Computed values

When Cs3La2ErTe6 [C2/m] is calculated with r²SCAN+rVV10 (remark: 4f levels left out), the theoretical least direct gap is 2.16 eV, the theoretical band gap with spin-orbit coupling is 1.52 eV and the theoretical least direct gap with spin-orbit coupling is 2.06 eV. We ran r2SCAN on Nd3Ni6Si2 [Im-3m, cubic] (remark: metallic, and in good metals electrons carry most of the heat) and found that its bulk over shear modulus is 1.88, its longitudinal sound speed is 4.95 km/s, its transverse sound speed is 2.76 km/s, its mean sound speed is 3.07 km/s, its Debye temperature is 363 K and its minimum lattice thermal conductivity is 0.92 W/(m K). We ran r2SCAN on YMnCoGe2 [I-4m2] and found that its elastic constant (C11) is 178 GPa, its elastic constant (C12) is 48.9 GPa, its elastic constant (C13) is 64.8 GPa, its elastic constant (C33) is 195 GPa, its elastic constant (C44) is 79.2 GPa and its elastic constant (C66) is 73.5 GPa. We ran r²SCAN+rVV10 on PtS3Te4Y8 [R-3m, rhombohedral] and found that its resistivity times mean free path along worst axis is 39.4 ×10⁻¹⁶ Ω m². We ran r2SCAN on Co2La3Mg2 [C2/m, monoclinic] and found that its mean Bader basin volume (La) is 30.0 Å³, its mean Bader basin volume (Mg) is 26.0 Å³ and its mean Bader basin volume (Co) is 23.7 Å³. When In2ScSr [Pmma, orthorhombic] is calculated with r2SCAN, the resistivity times mean free path along worst axis is 24.2 ×10⁻¹⁶ Ω m². We ran r²SCAN+U on MnO6SbSr [P312, trigonal] and found that its sizes of spin moments (with spin-orbit coupling, Mn) is 2.47 μB and its net spin moment (with spin-orbit coupling) is 2.00 μB per formula unit. We ran r2SCAN on MgY2Zn7 [P-4m2, tetragonal] and found that its nearest neighbours (Zn–Zn) is 2.41 Å, its nearest neighbours (Mg–Zn) is 2.64 Å and its nearest neighbours (Y–Zn) is 3.11 Å.